Computed values

transition-state theory on r²SCAN+rVV10 (no better than guessing on published processes) gives the initial uptake of bis(ethylcyclopentadienyl)ruthenium after the inhibitor pivalic acid (100 Pa; a layer with a one-molecule gap in each cell wherever it stays) on bare Cu(111) surface versus a methylated amorphous SiO2 surface used to model SiOCH, with 2.8 Si-CH3 and 1.4 OH per nm² (P_prec = 10 Pa) (remark: this method missed its lab check on sticking probabilities; first steps on ideal surfaces, not a film's selectivity; one patch of a glass that a learned potential made; the slab may have a lower form; this approach missed its lab check on selectivity; uptake on Cu(111) is rough; uptake on SiOCH may be too high) a log10 of the uptake rate on Cu(111) over that on SiOCH (250 °C) of 10.7 and a log10 of the uptake rate on Cu(111) over that on SiOCH (350 °C) of 8.3.